DFT results

crystal	symmetry	system	method	calculated direct gap Eg,dir [eV]
AlBP2	P3m1	(11-20) surface, 13.9 Å film	DFT (PBEsol)	0.674